Within DFT (PBE), Ge5Si3 (No. 156) (+1% uniaxial deformation along [11-20]) is found to have an energy relative to the unstrained cell of 0.936 meV/atom and a uniaxial stress, positive in tension of 1.327 GPa.

cubic CsO4Cl (F-43m) (+1.6% biaxial strain in the (001) plane) was studied in PET-MAD-S 1.6 (machine-learned potential), where its energy relative to the unstrained cell equals 1.178 meV/atom and its mean in-plane stress, positive in tension equals 0.546 GPa.

Within DFT-LDA, InP (indium phosphide) (-3% biaxial strain parallel to (001)) is found to have an energy relative to the unstrained cell of 14.02 meV/atom and a mean in-plane stress, positive in tension of -3.099 GPa.

Within PET-MAD-S 1.6+D3(BJ) (machine-learned potential), CsPbI3 (P4/mbm) (+2% biaxial strain in the (001) plane) is found to have an energy relative to the unstrained cell of 3.772 meV/atom and a mean in-plane stress, positive in tension of 0.598 GPa.